First-principles data

| Formula | Case | Theory | Band gap in the paramagnetic state (frontier-band DMFT) [eV] | Long-lived local moment along one axis from paramagnetic DMFT on the frontier bands [Bohr magnetons] |
|---|---|---|---|---|
| perovskite CaCrO3 | u: 2.7, j: 0.47, bands: r2scan, kelvin: 600 | r2SCAN+DMFT on the frontier bands at 600 K with U = 2.7 eV and J = 0.47 eV, paramagnetic | 0.0 | 1.8 |